According to PBEsol, a neutral vacant selenium site (Va_Se) in Bi₂K₂Sc₂Se [I4/mmm, no. 139] (pure-element reservoirs, 35-atom supercell) has a formation energy of 3.31 eV.
According to PBEsol, nickel replacing zinc (Ni_Zn) in CoPtZn₂ [P4/mmm, no. 123] (1/16 substitution) has a density of states within about 0.4 eV of the Fermi level of 0.859 states/eV per atom, a spin polarisation near the Fermi level of -61.17 %, a net spin moment of the cell of 8.244 μB and a largest spin moment on one atom of 1.109 μB.
At the r²SCAN level, GaPt₂Sc₂ [Immm, no. 71] shows a density of states within about 0.2 eV of the Fermi level of 0.556 states/eV per atom.
According to r2SCAN-L, a neutral vacant germanium site (Va_Ge) (site 5 of 5) in Ge₉Sn [I-4m2, no. 119] (supercell of 30 atoms, under germanium-rich conditions) (remark: doubtful: it includes the strain energy of another functional's geometry) has a formation energy of 1.66 eV.
At the HSE06 level, tin replacing aluminum (Sn_Al) (next to 7 Ag and 5 Al) in Ag₅Al₇ [Cmmm, no. 65] (x_Sn = 14.3%) shows a density of states within about 0.4 eV of the Fermi level of 0.250 states/eV per atom.
According to TASK, selenium replacing tellurium (Se_Te) in In₃Te₃Y₁₀ [P-62m, no. 189] (1/6 substitution) has a density of states within about 0.4 eV of the Fermi level of 0.565 states/eV per atom.
At the HISS level, bismuth replacing tellurium (Bi_Te) in Cs₂PdSeTe [Cm, no. 8] (1/7 substitution) shows a calculated widest gap near the Fermi level of 0.770 eV, a calculated gap between filled and empty levels of 0.770 eV, a net spin moment of the cell of 1 μB and a largest spin moment on one atom of 0.306 μB.
According to HSE06, neutral lithium at an interstitial site (Liᵢ) in As₂PtRb₂ [C2/c, no. 15] (30-atom simulation cell) has a calculated widest gap near the Fermi level of 0.700 eV, a calculated gap between filled and empty levels of 0.700 eV, a net spin moment of the cell of 1 μB and a largest spin moment on one atom of 0.169 μB.